## InAuZr in P42/mmc
PET-OMAD-S (machine-learned potential) results
volume: 22.9 Å^3/atom

## SnGe6Se3S2Te2 in Imm2, at 1 GPa
SOGGA11 results
remark: doubtful: it relaxed to a cell whose proportions differ from the given one's by over 8%
volume: 21.7 Å^3/atom

## Pt4Ni3Co in I4/mmm
DFT (PBEsol) results
volume: 12.9 Å^3/atom

## RuCrP in Pnma, at 2.5 GPa
MACE-MPA-0 (machine-learned potential) results
remark: doubtful: it relaxed to a cell whose proportions differ from the given one's by over 8%
volume: 12.5 Å^3/atom

## GeBi2S2Te2 in Imm2, at 2 GPa
DFT (r2SCAN) results
volume: 28.9 Å^3/atom

## Br3F in Cmc21, at 2 GPa
HSE06+D3 results
volume: 25.5 Å^3/atom

## Ge5Te6 in R-3m, +1% biaxial strain in the (0001) plane
r²SCAN+rVV10 results
volume: 27.2 Å^3/atom

## Al4GaPSb4 in R3m
DFT (PBEsol) results
volume: 27.3 Å^3/atom

## Zn3FeO4 in Amm2, spins parallel
DFT (LDA) results
volume: 11.3 Å^3/atom

## Gd3CdO in R-3m, -1% uniaxial strain along [0001]
CHGNet 0.3.0 (machine-learned potential) results
volume: 23.8 Å^3/atom

## SnMn4C2As in P-6m2
vdW-DF2 results
remark: not the ground state
volume: 13.3 Å^3/atom

## BiHf in P63/mmc
OFR2 results
volume: 25.5 Å^3/atom

## VNb2Ta2N5 in P-6m2, +1.5% biaxial strain in the (0001) plane
PET-OMAD-S (machine-learned potential) results
volume: 10.5 Å^3/atom

## SnAuCu in I4/mmm, +2% biaxial strain in the (001) plane
r²SCAN+SOC results
volume: 18.3 Å^3/atom

## NiAlCl6 in C2/m, +1.5% biaxial strain in the (100) plane
rev-vdW-DF2 results
volume: 21.8 Å^3/atom

## Mg2Hg2ZnTe5 in I-4m2, +1% biaxial strain in the (001) plane
DFT (PBEsol) results
volume: 33.0 Å^3/atom